{"compound": "NaScTe2", "space_group": "R-3m", "method": "DFT (r2SCAN)", "cell volume per atom [Å^3/atom]": 28.9}
{"compound": "Nb2Se", "space_group": "C2/m, no. 12", "method": "r2SCAN+rVV10", "net magnetization [μB per atom]": 0.00}
{"compound": "SnBr2", "space_group": "Pnma", "observed": "density = 4.923 g/cm³", "method": "optB86b-vdW", "mass density [g/cm³]": 5.01, "energy relative to competing phases [meV/atom]": -277}
{"compound": "Ir3Se8", "space_group": "R-3", "method": "DFT (r2SCAN)", "photon-energy span of the hyperbolic band [eV]": 0.10, "C* value in CIELAB colour space": 1, "L* colour parameter": 72, "CIELAB a*": 0.00, "b*": -1, "minimum ħω_p over polarizations [eV]": 1.38}
{"compound": "titanium diantimonide", "space_group": "I4/mcm, no. 140", "method": "Ziman's formula (on r2SCAN's electron-phonon coupling, with PBEsol's spin-orbit correction)", "r2SCAN phonon-limited temperature coefficient of resistivity α at 300 K with any correction for spin-orbit coupling [% per K]": 0.363}
{"compound": "nitrosyl chloride", "space_group": "P21/c, no. 14", "method": "r2SCAN+rVV10, harmonic", "minimum optical phonon frequency at q = 0 (r2SCAN, imaginary given as negative) [cm-1]": 43, "highest Γ-point phonon frequency without LO-TO splitting (r2SCAN) [cm-1]": 2036, "r2SCAN minimum phonon frequency ω_min over cell-doubling modes (< 0 if imaginary) [cm-1]": 28, "wavenumber of the largest imaginary mode at the r²SCAN level (written as negative, 0 if absent) [cm-1]": 0, "upper limit of the r2SCAN phonon spectrum [cm-1]": 2049, "mean phonon wavenumber at the r²SCAN level [cm-1]": 386}
{"compound": "U2RuC2", "space_group": "I4/mmm, no. 139", "method": "DFT (r2SCAN)", "bulk modulus B [GPa]": 182}
{"compound": "NaPbF3", "space_group": "R3c", "method": "DFT (r2SCAN)", "heat of formation [eV per atom]": -2.70}
{"compound": "BaBS3", "space_group": "P1", "method": "TASK", "calculated TASK lowest direct band gap minus fundamental band gap [eV]": 0.02}
{"compound": "Na2CN2", "space_group": "C2/m", "method": "DD-r2SCANH", "calculated bandgap energy [eV]": 6.45}
{"compound": "dibarium silicide (011) surface", "space_group": "Pnma, no. 62", "method": "DFT (r2SCAN)", "E_surf [J/m2]": 0.50}
{"compound": "Ti2W", "space_group": "P-3m1, no. 164", "method": "DFT (r2SCAN)", "heat of formation [eV per atom]": 0.01}
{"compound": "CuBe2GaTe4", "space_group": "I-42m, no. 121", "method": "r2SCAN+rVV10", "aa component of the lattice thermal conductivity tensor at 300 K (BTE with r2SCAN force constants) [W m⁻¹ K⁻¹]": 22.54, "component of the lattice thermal conductivity tensor along b at 300 K (DFT-r2SCAN, BTE) [W m⁻¹ K⁻¹]": 22.54, "c-axis lattice thermal conductivity at 300 K from the Boltzmann transport equation with r2SCAN [W m⁻¹ K⁻¹]": 18.94, "mean free path above which phonons carry half of the heat at 300 K (Boltzmann transport, r²SCAN) [nm]": 161.6, "isotopically pure average lattice thermal conductivity at 300 K (r2SCAN, BTE) [W m⁻¹ K⁻¹]": 22.68, "relative weight of four-phonon processes in the scattering of heat-conducting phonons at 300 K (r2SCAN Boltzmann transport) [%]": 11.3}
{"compound": "CsLiCdTe2", "space_group": "I-4m2", "method": "Boltzmann equation in r2SCAN+rVV10", "ratio of coherence conductivity κc to total lattice thermal conductivity κL at 300 K (BTE with the r2SCAN functional) [%]": 3.00, "ratio of κL in the most conductive direction to that in the least conductive at 300 K (Boltzmann transport, r²SCAN)": 1.59, "300 K lattice thermal conductivity (LTC) in the lowest-κ direction from r2SCAN Boltzmann transport calculations [W m⁻¹ K⁻¹]": 0.94, "average frequency-normalised phonon linewidth at 300 K (Boltzmann transport, r2SCAN) [%]": 2.40, "isotropically averaged lattice contribution to the thermal conductivity at 300 K (vdW-corrected r2SCAN) [W m⁻¹ K⁻¹]": 1.31}
{"compound": "Hf4SbN3", "space_group": "P63/mmc", "method": "DFT (r2SCAN)", "rms electron velocity at the Fermi level [10⁵ m/s]": 5.21, "a-axis plasma frequency [eV]": 4.39, "b-axis plasma frequency [eV]": 4.39, "plasma frequency ωp along c [eV]": 3.31}
{"compound": "BaMg3Zn2", "space_group": "P6/mmm", "method": "DFT (r2SCAN)", "heat of formation [eV per atom]": -0.14}